Computed values

TASK on r2SCAN geometries gives InP (F-43m) with N on 6.25% of the P sites (1.2×10²¹ cm⁻³) (periodic array of neutral dopants, at the undoped r2SCAN+rVV10 lattice, no spin-orbit coupling) (remark: not checked against measurements) a shift on doping of the lowest level into which the conduction band edge splits of -0.712 eV, a spectral weight of the lowest level into which the conduction band edge splits of 73 %, a shift on doping of the second-lowest level into which the conduction band edge splits of 1.031 eV and a spectral weight of the second-lowest level into which the conduction band edge splits of 18 %.

r2SCAN meta-GGA gives a Zn atom (bonded to 4 O; 3.94 Å from the defect) at an O vacancy holding one H (charge +1; as H on metal; the missing O was bonded to 1 In and 3 Zn; nearest metals In at 1.8 Å, Zn at 2.1 Å, Zn at 2.3 Å, Zn at 3.1 Å and Zn at 3.3 Å) in a-In-Zn-O (cation ratio In:Zn = 1:1) (remark: such values missed their lab check; a learned potential made the glass; includes a lasting rearrangement of the glass; the sign means little, as η is near 1) a quadrupole coupling C_Q of ⁶⁷Zn of 17.0 MHz and a field-gradient asymmetry η of 0.91.

B3LYP-D4/C-PCM predicts that Sn–O bond cleavage in Sn(OH)3-OSn(OH)3 (a cluster model of SnO2) by aqueous NH2OH attacking through its O atom (pathway with the entering group first bound to the metal, at 1 M etchant with 3 more explicit waters) (remark: this method missed its lab check; the metal has fewer neighbors than in many solids, so may react far more easily than its film; the metal may hold too few waters; ωB97M-V's barriers on metals are below measured ones; forms with a further bridge, which can be much lower, were left out) has a Gibbs energy rise at 25 °C (between the two points that set ωB97M-V's barrier) of 36.2 kJ/mol.

ωB97M-V/SMD//B3LYP-D4 with 12 explicit outer waters and a learned potential's vibrations predicts that the aqueous conversion of [As(C3H3O4)2(OH)4]⁻ (octahedral, singlet, ligand bound by 2 carboxyl O, protonated at carboxyl O ×2) to [As(C3H2O4)2(OH)2]⁻ (octahedral, singlet, ligand bound by 4 carboxyl O) (balanced by liquid water; ligand, in any protonation state: malonate) (remark: not checked against measurements; unsure by about 10 kJ/mol) has a standard Gibbs energy change at 25 °C of 23.0 kJ/mol.

HSE06 ΔSCF gives a Zr atom (bonded to 6 O at 2.02 to 2.32 Å; 2.2 Å from the defect's centre; 6.3 Å into the orthorhombic Hf0.5Zr0.5O2 from the interface) at an O vacancy (charge 0; 4.5 Å into the orthorhombic Hf0.5Zr0.5O2 from the interface) in a stack of layer of (100)-oriented o-Hf0.5Zr0.5O2 with an amorphous SiO2 underlayer (remark: atoms' shifts narrowly missed their lab check; one small model of the interface; the alloy is an ordered stand-in) a core-level Zr 3d binding-energy shift (relative to the mean line inside the orthorhombic Hf0.5Zr0.5O2 without the defect) of -0.94 eV.

LAK on r2SCAN geometries predicts that BP (F-43m) with Ge on 3.12% of the P sites (1.3×10²¹ cm⁻³) (periodic array of neutral dopants, at the undoped r2SCAN lattice, no spin-orbit coupling) (remark: not checked against measurements) has a shift of the valence band edge on doping (aligned at the host's cores) of 0.210 eV, a spectral weight kept by the valence band edge of 91 %, a share of the valence band edge on Ge of 6.0 %, a shift of the conduction band edge on doping (aligned at the host's cores) of 0.079 eV, a spectral weight kept by the conduction band edge of 98 % and a share of the conduction band edge on Ge of 0.9 %.

r2SCAN + one-dimensional multiphonon theory with HSE06 coupling predicts that a nearest-neighbor C_Si–C_Si pair in diamond cubic Si (net spin moment: 1 μB for charge -1, 0 μB for charge -2) (remark: the pair isn't bound at some charges; such values missed their lab check badly, and real capture can be far faster) has a direct multiphonon capture cross-section at 300 K (electron capture at charge -1) of 4.7e-17 cm².

r2SCAN on r2SCAN+rVV10 geometries gives a C atom (bonded to O and W, and to N of the surface) of intact adsorbed W(CO)6 on bare GaN(10-10) (coverage 1.01 per nm²) (remark: at best metastable, as a reacted form is lower) a Bader charge of C (ground state) of 1.04 e.